Computed values

1. B2 UBi: r²SCAN+rVV10 elastic stiffness C11 110 GPa, elastic stiffness C12 57.8 GPa, elastic stiffness C44 30.3 GPa